PBEsol predicts that the (11-20) surface of Sn3Ge4C [P3m1] (4.0 Å film) has a calculated band gap of 0.00 eV.